Ti₅RhPd₄ (P4/mmm) by r²SCAN (remark: metallic, and in good metals electrons carry most of the heat) => B/G 2.81, longitudinal wave velocity 5.50 km s⁻¹, speed of sound (transverse waves) 2.70 km s⁻¹, average sound velocity 3.03 km s⁻¹, Debye temperature θD 364 K, minimum lattice thermal conductivity κ_min 0.98 W/m·K